| Compound | Method | Result |
|---|---|---|
| -2.4%-strained Si(111)/SiO2 interface model A with F migrating across site 22 on the Si³⁺–O–Si⁴⁺ path (θ(Si–O–Si) = 141°, total charge -1) | HSE06 (VASP, on relaxed structures, repeats: 2x1x1) | formation energy ΔEf w.r.t. the atom in c-Si and a host carrying the same net charge -2.27 eV |
| chemisorbed oxygen on Ir/Re(0001) capped with one monolayer of Re (+6% strain) | HSE06 (our DFT code, free layers: 2, k points: 12, layers: 4) | differential O adsorption energy from 1/2 to 1 ML -3.41 eV |
| S for Si in plane 2 (site 4, with 1 Co and 4 Si as neighbours) at a contact of amorphous Co0.50Si0.50 on Si, sample 2 | a tunnelling model on r2SCAN (VASP, relaxed) | decimal logarithm of the specific contact resistivity in ohm cm² -9.36 |
| (10-12) grain boundary in Ru with a vacancy at the tight site | LDA (CP2K, on a learned potential's structure, mesh ang: 28, transmission mesh ang: 130) | specific resistance 0.455 fΩ m² |
| O adsorbed on monolayer Ru on Re(0001) after exposure to 30 L of O2 at 200 K | BEEF-vdW (VASP) | differential adsorption energy ΔE_diff of the last O adatoms -1.82 eV; adsorption energy averaged over all adsorbed O atoms -2.18 eV |
| Σ17(410) grain boundary in Cu with substitutional S at the tight site | r2SCAN (CP2K, on a learned potential's structure, mesh ang: 28, transmission mesh ang: 130) | specific resistance 0.637 fΩ m² |
| substitutional carbon impurity at the a-Ti0.50(Si,Ge)0.50-on-Si0.5Ge0.5 contact (sample 17, atomic plane 2, Si site 1, first shell of 2 Ge and 2 Si) | r2SCAN (VASP, relaxed, cells: 4, k points: 1) | energy of segregation from the bulk -0.35 eV; change in electron Schottky barrier height 0.043 eV; extra volume due to the impurity atom -16.0 Å³ |
| Cu Σ3(110) twist GB co-doped with C and S on the large- and small-volume substitutional sites, respectively | PET-MAD (a learned potential) | E_seg per defect -0.45 eV; excess free volume 0.978 Å |
| substitutional P at the Ge site with 3 Ti and 2 Si neighbours (site 5) in the amorphous layer of the a-Ti0.33(Si,Ge)0.67/Si0.5Ge0.5 contact (sample 3) | a tunnelling model on HSE06 + SOC | decimal logarithm of the specific contact resistivity in ohm cm² -8.84 |
| a (11-23) grain boundary in Ru with C in hole 2 | r2SCAN (CP2K, on a learned potential's structure, mesh ang: 28, transmission mesh ang: 130) | specific resistance 0.543 fΩ m² |
| a Σ3(112) grain boundary in Mo with C in hole 1, in a 2-fold cell | DFT (r2SCAN) | E_seg per defect -1.56 eV; excess free volume 0.327 Å; specific resistance 0.785 fΩ m² |
| O/V(110) system after a total O2 exposure of 3 L at T = 350 K | the mean of r2SCAN and BEEF-vdW | differential adsorption energy ΔE_diff of the last O adatoms -5.11 eV; adsorption energy averaged over all adsorbed O atoms -5.15 eV |
| O* on the Rh(111)-supported Al monolayer with +0.7% applied strain | r2SCAN (VASP, four layers) | E_ads(O) at 1/4 ML -4.90 eV; perpendicular O vibrational frequency at 1/4 ML 494 1/cm |
| Σ5(310) CSL boundary in Cu decorated with C at interstice no. 1 | r2SCAN (VASP, on a learned potential's structure, cutoff ev: 450, mesh ang: 32) | E_seg per defect -0.6 eV; interfacial energy of the grain boundary 0.49 J m-2 |
| O2 on bare Rh_ML/Pt(111) | r2SCAN (VASP, free layers: 2, k points: 12, layers: 4) | O2 dissociation activation energy Ea 0.00 eV; O2 adsorption energy (dissociative) -5.07 eV; electron work function prior to the arrival of O2 5.19 eV |
| O2 on Rh(111) at an oxygen coverage of 1/2 ML | BEEF-vdW (VASP, free layers: 2, k points: 12, layers: 4) | O2 dissociation activation energy Ea 0.45 eV; O2 adsorption energy (dissociative) -1.33 eV; electron work function prior to the arrival of O2 6.57 eV |